Calculations on orthorhombic Fe4Cu3Pt2 (Imm2) with EAM (force field) (remark: doubtful: it relaxed to a cell whose proportions differ from the given one's by over 8%) yield an atomic volume of 11.9 Å3/atom.

Calculations on monoclinic C6H5NO3 (P2_1/m) with DFT (LDA) yield a calculated direct gap E_g,dir of 2.833 eV.